Simulation summary

Task: estimate the MACE-MPA-0 (machine-learned potential) result for Cs2NaInCl6 (Fm-3m).
Answer: cell volume per atom 31.1 Å3/atom

Task: estimate the DFT-PBEsol result for Ca$_2$Os$_2$Si$_2$C (C2/m, monoclinic).
Answer: formation enthalpy -0.51 eV/atom

Task: estimate the DFT-PBEsol result for KB$_2$BiO$_6$ (R$\bar{3}$, rhombohedral) (at the lattice parameters of KB$_2$SbO$_6$).
Answer: wavenumber of the lowest-lying optical phonon at the Brillouin zone centre (negative if imaginary) 111.9 1/cm, ⟨ε$_∞$⟩ 3.812, isotropically averaged refractive index n(λ → ∞) 1.952 and refractive index difference n$_e$ − n$_o$ -0.429

Task: estimate the DFT (r2SCAN) result for InAu$_2$Sb (P1, triclinic).
Answer: cell volume per atom 22.1 Å3/atom

Q: What does AM05 give for Sr$_2$BaAl (P4mm, tetragonal) (remark: without LO-TO splitting)?
A: The ω$_{max}$(Γ) is 187 1/cm.

Task: estimate the DFT-PBEsol result for Zr$_2$WMo (P4mm, tetragonal).
Answer: density of states within about 0.2 eV of the Fermi energy 0.977 states/eV per atom, polycrystalline shear modulus in the Voigt-Reuss-Hill approximation 65.65 GPa, Young's modulus (Voigt–Reuss–Hill average) 172.2 GPa, elastic stiffness constant C$_{11}$ 315.9 GPa, elastic stiffness constant C$_{12}$ 92.89 GPa and elastic stiffness constant C$_{13}$ 106.2 GPa

Q: What does DFT (r2SCAN) give for AlB$_2$N$_3$ (Imm2, orthorhombic) (-1% isotropic strain within the (010) plane)?
A: The strain energy per atom is 3.447 meV atom⁻¹ and the average of the two in-plane principal stresses (tension taken as positive) is -7.159 GPa.

Q: What does DFT-PBEsol give for Nd$_2$AuZnSi$_2$ (P$\bar{6}$m2, hexagonal) (at 2 GPa)?
A: The net magnetization is 1.19 μ_B/atom.

Task: estimate the PBEsol+DMFT result for CoMn (Pm$\bar{3}$m, cubic).
Answer: maximum dynamically screened moment of a d shell in the paramagnetic state 3.246 μB and maximum equal-time d-shell moment 3.474 μB

Q: What does DFT (LDA) give for AgCu$_3$Ga$_2$ (P3m1, trigonal)?
A: The computed band gap is 0.00 eV.

Q: What does DFT (r2SCAN) give for Co$_2$GaGe (Fm$\bar{3}$m, cubic) (+4.5% isotropic strain within the (001) plane)?
A: The cell volume per atom is 12.4 Å3/atom.

Task: estimate the hybrid DFT (HSE06) result for Mn$_2$CoGa (F$\bar{4}$3m, cubic) (remark: doubtful; without LO-TO splitting).
Answer: ω$_{max}$(Γ) 246 1/cm

Q: What does SevenNet-l3i5 (machine-learned potential) give for BaSr3Au4Sn2 (C2)?
A: The bulk modulus is 40 GPa.

Q: What does DFT (r2SCAN) give for scheelite ZrGeO$_4$ (+4.5% equibiaxial strain in (001), other strain components zero)?
A: The static dielectric constant is 21.9.

Task: estimate the DFT (r2SCAN) result for BaLaNi$_2$P$_2$ (P$\bar{3}$m1, trigonal).
Answer: formation enthalpy -1.09 eV/atom

Q: What does N12 give for RuCu$_8$ (I4/mmm, tetragonal) (at 3 GPa)?
A: The cell volume per atom is 11.7 Å3/atom.